At the r2SCAN meta-GGA level, monoclinic SrCaMnSb2 (#9) shows a volumetric mass density of 4.61 g/cm^3, a formation energy with respect to competing phases of 32 meV/atom and an E_coh per atom of 3.39 eV per atom.

According to r2SCAN meta-GGA, tetragonal U4P5S3 (#107) has a volumetric mass density of 8.27 g/cm^3, a formation energy with respect to competing phases of -4 meV/atom, an E_coh per atom of 5.34 eV per atom and a D(E_F) of 0.66 per eV per atom.

At the r2SCAN+rVV10 level, orthorhombic CsCuHgSe2 (#66) shows a volumetric mass density of 6.89 g/cm^3 and an E_coh per atom of 2.83 eV per atom.

According to r2SCAN+rVV10, NaAuTe (P63/mmc) has a volumetric mass density of 7.47 g/cm^3, a formation energy with respect to competing phases of 18 meV/atom, an E_coh per atom of 3.05 eV per atom and a D(E_F) of 0.03 per eV per atom.

According to r2SCAN meta-GGA, orthorhombic HgTaS3 (#63) has a volumetric mass density of 7.73 g/cm^3, an E_coh per atom of 4.13 eV per atom and a D(E_F) of 0.36 per eV per atom.

According to r2SCAN meta-GGA, Ca2LaOsO6 (Pc) has a volumetric mass density of 6.29 g/cm^3 and an E_coh per atom of 6.06 eV per atom.

According to r2SCAN+D4, (C5H6S4Br)2(Br2)(Br3)2 (P-1) has a volumetric mass density of 2.68 g/cm^3 and a formation energy with respect to competing phases of 148 meV/atom.

According to r2SCAN meta-GGA, tetragonal RbKO (#129) has a volumetric mass density of 3.51 g/cm^3, a formation energy with respect to competing phases of 23 meV/atom and an E_coh per atom of 2.57 eV per atom.